Computed values

Within optB88-vdW, Zr2PdSi2 [Immm] (under 4.5 GPa) is found to have a calculated bandgap of 0.00 eV.
LaPtIn4Ga2 [P4/mmm] (ε_biax = +3% in the (001) plane) was studied in r2SCAN-L, where its calculated bandgap equals 0.00 eV.